Calculated properties

interstitial F in non-crystalline In-Zn oxide of metal ratio In:Zn = 1:1, site average by HSE06 (relaxed in HSE06) (remark: a learned potential made the glass; not checked against measurements; a lower hop is often missed; one hop doesn't show how mobile it is) -> smallest single-hop migration energy barrier for F at charge -1 0.97 eV
beta-gallia in C2/m, substitutional Be on the Ga site paired with H at an interstitial site, charge +1, spin 1/2, on the Ga site with 4 O at a mean 1.84 Å, about C1 symmetry, nucleus: H with 1 O at 0.97 Å, part of the defect, 3.14 Å from the atom with the most spin by PBEsol on HSE06 geometries -> isotropic hyperfine constant a of the ¹H nucleus -0.67 MHz, ¹H dipolar hyperfine coupling T (A∥ = a_iso + 2T) 1.59 MHz, integrated spin magnetization in the atom's Voronoi volume 0.001 electrons
bixbyite indium sesquioxide, substitutional N on the O site paired with substitutional Zn on the In site, S = 1/2 center of charge +3 and roughly C1 symmetry, on the In site coordinated by 6 O at 2.19 Å on average by r2SCAN on HSE06 geometries -> total spin population on the In atoms 0.03 electrons, total spin population on the N atoms 0.57 electrons, total spin population on the O atoms 0.36 electrons, total spin population on the Zn atoms 0.03 electrons
α-quartz germanium oxide, substitutional Hf on the Ge site paired with a vacant O site, charge-state-specific ground-state geometry by DFT-HSE06 (remark: the pair may not be bound; energies and stresses disagree on it; its two charges lie on unlike sites or axes; not checked against measurements) -> ∂(ε(+2/0) − E_VBM)/∂P 20 meV/GPa, pressure coefficient of EC − ε(+2/0) 36 meV/GPa
Sn-doped cubic BN (F-43m) with 6.25% of the B sites substituted (5.3×10²¹ cm⁻³), periodically doped with neutral impurities, r2SCAN cell parameters from before doping, excluding SOC by HSE06 on r2SCAN geometries (remark: this method missed its lab check) -> calculated ΔEg (undoped host, same electron density, jellium background) -0.188 eV, optical mass of the pristine host at the same free-electron density with compensating jellium 0.452 m0, Drude plasma frequency of the pristine host with the same electron concentration and a uniform compensating background 4.03 eV
the aqueous oxidation of the Si-H bond of Si(GeH3)3-H (a cluster model of SiGe) by H2SO5, 3 further explicit waters, etchant at 1 mol/L, its parts already together, one-step oxidation by LC-ωPBE-D3(BJ)/SMD//B3LYP-D4 (remark: this method missed its lab check; the change with temperature is unreliable; B3LYP-D4 and ωB97M-V disagree, so the saddle may be misplaced) -> decadic logarithm of the Eyring–Polanyi rate per bond in s⁻¹ at 80 °C with the pre-formed etchant complex at 1 mol dm⁻³ -10.9, decadic logarithm of the Eyring–Polanyi rate per bond in s⁻¹ at 130 °C with the pre-formed etchant complex at 1 mol dm⁻³ -9.1
near-interface V_Ga, fully strained (pseudomorphic) In₀.₅Ga₀.₅As on InP(001), In₀.₅Ga₀.₅As side of interface 1, depth 2.3 Å, 4 As first neighbours by DFT-HSE06 (remark: one site in one model; a metastable level; the defect moves or rebonds away from this site; this method missed its lab check) -> +3/+2 trap level above the In₀.₅Ga₀.₅As valence band edge 0.17 eV, CTL (+3/+2) depth below the In₀.₅Ga₀.₅As CBM 0.34 eV, +3/+2 trap level above the InP valence band edge 0.64 eV, CTL (+3/+2) depth below the InP CBM 0.69 eV
clean diamond (001) 2x1, neutral P atom on C's site, 1.01 nm² slab cell by r2SCAN+rVV10 (remark: a carrier lies partly on the slab's underside; includes a rearrangement of the surface; its electronic state is in doubt; the reference's carrier lies at the surface, so it depends on that one's depth) -> Bader charge of the P atom (in the third atomic layer (under a dimer row)) 3.19 e
aluminium in Fm-3m, ruthenium atoms randomly occupying aluminum lattice sites, concentration of 5.8 per 100 host sites by DFT-PBEsol -> electronic density of states at the Fermi energy, N(EF) 0.39 states/(eV atom)
the gas-phase silylation MoH2(EtCp)2 + SiH4 → MoH(EtCp)2(SiH3) + H2 by PBE0-D3(BJ)//ωB97X-D3(BJ) (remark: not checked against measurements) -> enthalpic barrier at 298 K from infinitely separated reactants along the singlet reaction path 171.5 kJ mol⁻¹
B1-phase Zn₀.₆₇Mg₀.₃₃O with Ca occupying 16.7% of cation sites, σ = 0, single SQS configuration, Zn₂₄Mg₁₆Ca₈O₄₈ by DFT (LDA) (remark: the same calculation in r2SCAN+rVV10 missed its lab check) -> relative energy with respect to the wurtzite phase -23.4 meV per formula unit
gaseous SiF2Cl2, name: dichlorodifluorosilane by G0W0@ωB97X-D3(BJ)//ωB97X-D3(BJ) (remark: not checked against measurements) -> vertical ionization energy from occupied level 11 (counted from the HOMO, degenerate levels as one) 20.2 eV, vertical ionization energy from occupied level 12 (counted from the HOMO, degenerate levels as one) 26.3 eV, vertical ionization energy from occupied level 13 (counted from the HOMO, degenerate levels as one) 26.9 eV, vertical ionization energy from occupied level 14 (counted from the HOMO, degenerate levels as one) 38.5 eV
Al(CH₃CH(CH₂)CH₃)2(acac) on Al/Ru-terminated RuAl(110), acac: acetylacetonate by RPBE//rev-vdW-DF2 (remark: the same calculation in rev-vdW-DF2 missed its lab check) -> Ead (negative = bound) 0.61 eV, E_form using solid Al and CH₄, H₂O and H₂ gases as references 11.53 eV
zirconium monocarbide in Fm-3m, Mn diffusion by exchange with a vacancy, substitutional on the Zr site, paired with a Zr vacancy, chemical potentials limited by the elemental phases or spontaneous vacancy formation, competing compounds neglected by optB86b-vdW on r2SCAN geometries (remark: the same calculation in r2SCAN missed its lab check; a lower path may be missing; diffusion in real samples may be far faster) -> activation energy of diffusion with equilibrium vacancies, Zr-rich 10.98 eV, activation energy of diffusion with equilibrium vacancies, C-rich 9.79 eV
monoclinic zirconium oxide, substitutional Mn on the Zr site, charge +1, spin 2, about C1 symmetry, nucleus: Mn with 6 O at 1.83 to 2.05 Å, part of the defect and with the most spin by DFT-HSE06 (remark: transition-metal guests' couplings missed their lab check; the orbital term is left out, and may be large) -> principal value of A(⁵⁵Mn) with the smallest absolute value -86.5 MHz, manganese-55 hyperfine tensor eigenvalue with the second-largest absolute value -103 MHz, strongest principal component of the manganese-55 hyperfine interaction -107 MHz, ⁵⁵Mn A_iso (core-polarisation contribution) -193 MHz
amorphous gallium-zinc oxide (1:5 Ga:Zn), Ga atom (bonded to 5 O; 3.75 Å from the defect) at an O vacancy holding one H (charge +1; as H on metal; the missing O was bonded to 1 Ga and 3 Zn; nearest metals Zn at 1.9 Å, Ga at 2.0 Å, Zn at 2.0 Å, Zn at 2.4 Å and Zn at 3.1 Å) by DFT-r2SCAN (remark: not checked against measurements; a learned potential made the glass; without the cell's charged background, about 0.2 eV higher per unit of positive charge; with the core hole its sign may differ) -> initial-state Ga 1s core-level binding energy shift relative to the Ga average in the defect-free film -0.34 eV, initial-state gallium 1s core-electron binding energy minus that of the same atom without the defect -0.29 eV